DFT results

When V migration by the vacancy mechanism in Ti3SiC2 (P63/mmc) (on Si's site, paired with a vacancy of Si) is calculated with PBEsol on r2SCAN geometries (remark: the same calculation in r2SCAN missed its lab check; diffusion in real samples may be far faster), the activation energy for diffusion including the vacancy formation energy relative to bulk silicon is 3.39 eV.

When one impact of a neutral 75 eV Ar atom on (100)-oriented Si slab with a 2×1 reconstruction and every dimer atom singly terminated by Cl (incident along the normal, aimed at a point 0.1 Å from the highest Si atom, on a line that passes 0.75 Å from Cl 1.9 Å above the top and 0.10 Å from Si at the top, slab at 0 K, at the moment of the greatest force on the projectile) is calculated with PBEsol on r2SCAN geometries (remark: not checked against measurements; one trajectory, not a mean), the potential energy change ΔE_pot from the resting slab and far-off projectile is 24.89 eV.

When HfO2:Al,P (9.38 and 9.38 cat%, respectively) in the monoclinic P21/c phase (stress-free, one quasi-random Hf26Al3P3O64 cell) is calculated with r2SCAN+rVV10, the density (ρ) is 8.913 g/cm³ and the effective frequency of the polar phonons is 344 cm⁻¹.

When the O atom (of those within 4 Å) whose 1s level changes most at an O vacancy (charge +2) in a-InGaZnO4 (low density, 5.24 g/cc) is calculated with LAK with a full core hole on r2SCAN geometries (remark: such values missed their lab check; a learned potential made the glass; some sites aren't minima in HSE06; most sites include a lasting rearrangement of the glass), the site-averaged O K-edge XANES onset energy (35 sites, 0.25 Mb cross-section criterion, 1 eV broadening, energy scale aligned with the measured ZnO peak) is 531.47 eV, the O K-edge onset (σ = 0.25 Mb, 1 eV broadening, calibrated to expt. ZnO peak, min. of 35 sites) is 529.96 eV, the max E_onset of the O K edge (35 sites, σ_abs = 0.25 Mb, broadening 1 eV, aligned to exp. ZnO peak) is 532.33 eV, the 1σ dispersion in the onset position of the oxygen K absorption edge over 35 sites is 0.61 eV, the average O K-edge XAS onset for the 3 atoms with 1 Ga and 2 Zn nearest neighbors (σ_abs = 0.25 Mb, 1 eV broadening, calibrated against the measured peak of ZnO) is 531.25 eV and the average O K-edge XAS onset for the 3 atoms with 2 In and 1 Ga nearest neighbors (σ_abs = 0.25 Mb, 1 eV broadening, calibrated against the measured peak of ZnO) is 531.40 eV.